| formula | symmetry | case | expt. | theory | remark | result |
|---|---|---|---|---|---|---|
| Tl$_{2}$PbMo$_{2}$O$_{8}$ | No. 166 | - | - | MACE-MPA-0 (machine-learned potential) | without LO-TO splitting | highest phonon wavenumber at q = 0 (without LO–TO splitting) 855 1/cm |
| SrPt$_{2}$O$_{6}$ | No. 162 | - | - | DFT (PBEsol) | - | softest optical mode frequency at q = 0 (negative if unstable) 120.2 1/cm |
| MgGaAlSe$_{2}$TeS | No. 1 | P1 order with 100% unlike pairs | - | B1WC | - | calculated E$_{gap}$ 2.85 eV |
| NiPdSi | No. 129 | - | - | SevenNet-0 (machine-learned potential) | - | softest optical mode frequency at q = 0 (negative if unstable) 97.93 1/cm |
| Ba$_{2}$LaNbO$_{6}$ | No. 12 | +1.5% uniaxial strain along [010] | - | HSE06 hybrid DFT | - | longest Nb–X distance (X = first-shell neighbor) 2.000 Å; avg. transverse strain ε$_{T}$ -0.420 % |
| body-centered cubic yttrium | - | at 2 GPa | Y (α, P63/mmc) at ambient pressure: band gap 0 eV (a metal, no gap) | HSE06 hybrid DFT | - | calculated E$_{gap}$ 0.00 eV |
| CdZn4S2Se3 | I-4m2 | - | - | PET-OMat-S (machine-learned potential) | - | elastic stiffness coefficient c$_{44}$ 34.31 GPa; Poisson's ratio (Voigt–Reuss–Hill average) 0.305; longitudinal sound velocity v$_{l}$ (polycrystalline) 4.375 km s⁻¹; S-wave velocity of the polycrystalline material 2.317 km s⁻¹; θ$_{D}$ from the mean sound velocity 269.8 K |
| C$_{9}$H$_{11}$ClN$_{2}$O | No. 2 | - | - | r²SCAN+D3(BJ) | doubtful | harmonic average of the effective mass of holes over crystal directions 1.830 mₑ |